First-principles data

Formula, Space group, Theory, Remark, Alloy formation enthalpy from the I4mm parent compounds CaSr3Pd and CaSr3Ni [meV per atom]
Ca2Sr6NiPd, Amm2, optB86b-vdW, doubtful: it includes the strain energy of another functional's geometry, 0.299